Simulation summary

compound & space group & case & functional & remark & highest Γ-point phonon frequency [1/cm] \\
\hline
hexagonal Mg3BN3 & - & at 12 GPa & DFT (PBEsol) & without LO-TO splitting & 1886 \\
Ga3AlPAs3 & Pmm2 & -1.5% uniaxial strain along [010] & r2SCAN meta-GGA & without LO-TO splitting & 422 \\
ZrSnO4 & I41md & - & DFT (PBEsol) & without LO-TO splitting & 754 \\
Cs2KRbCa4Sb4 & I4mm & -1% uniaxial strain along [100] & r2SCAN meta-GGA & without LO-TO splitting & 227 \\
Mg2BrI3 & Pm & - & rVV10 & without LO-TO splitting & 258 \\
CsRbSn2F6 & Pm & on the lattice of CsRbGe2F6 & DFT (PBEsol) & without LO-TO splitting & 492 \\
LaGaSe2 & P21 & - & PET-MAD-S 1.6 (machine-learned potential) & without LO-TO splitting & 208 \\
CdAl2SeTe3 & P1 & +3% uniaxial strain along [010] & DFT (PBEsol) & without LO-TO splitting & 342 \\